Computed values

optB88-vdW run on Li3Zn [I4/mmm] (remark: without LO-TO splitting) finished: highest zone-center phonon = 429 cm⁻¹
PBEsol run on tetragonal Mg4RbPAs2 [P4/mmm] finished: lowest optical phonon at the zone centre (negative if imaginary) = 42.84 cm⁻¹
r²SCAN run on tetragonal ZnNaK2F6 [I4/m] (remark: doubtful; without LO-TO splitting) finished: highest zone-center phonon = 487 cm⁻¹
PET-OMAD-S (machine-learned potential) run on hexagonal Sn2AgIrMg4 [P-6m2] finished: lowest optical phonon at the zone centre (negative if imaginary) = 13.34 cm⁻¹
PBEsol+D3(BJ) run on tetragonal BiAl2CuSe2 [I-4m2] (remark: doubtful: it includes the strain energy of another functional's geometry) finished: formation energy = -0.2 eV per atom
r²SCAN run on orthorhombic SnZrMg6 [Amm2] finished: volume = 22 Å³ per atom
LDA run on trigonal GePb2 [P3m1] finished: volume = 34 Å³ per atom
PET-MAD-S 1.6 (machine-learned potential) run on Y4Ga2N [I4/mmm] finished: shear modulus (Hill average) = 42.65 GPa, Young's modulus (Hill average) = 107.5 GPa, elastic constant C11 = 160.2 GPa, elastic constant C12 = 40.44 GPa, elastic constant C13 = 41.53 GPa, elastic constant C33 = 113.2 GPa
LDA run on Sr2MgAg [R3m] finished: volume = 35 Å³ per atom
SevenNet-0 (machine-learned potential) run on CdBeSSe [Pmn21] finished: volume = 21 Å³ per atom
PET-OMat-S (machine-learned potential) run on tetragonal Pd4Mn4Ge [I4/mmm] (remark: not the ground state) finished: lowest optical phonon at the zone centre (negative if imaginary) = 78.16 cm⁻¹
AM05 run on cubic zinc dioxide [Pa-3], -1.5% equibiaxial strain in (001) finished: energy relative to the unstrained cell = 3.917 meV/atom, mean in-plane stress, positive in tension = -4.150 GPa
optB88-vdW run on rhombohedral CdCaC2N4 [R-3m], 2:2 superlattice (remark: doubtful: it includes the strain energy of another functional's geometry) finished: formation energy = -0.6 eV per atom
rMS-RPBEl run on tetragonal Y3O4Br [P4/mmm] finished: volume = 18 Å³ per atom
AM05 run on cubic BiNiLa [F-43m], [001], [110] shear strain component = +2.4% finished: computed band gap = 0.4 eV
LDA run on Na3BrF2 [P-3m1] finished: lowest optical phonon at the zone centre (negative if imaginary) = 95.12 cm⁻¹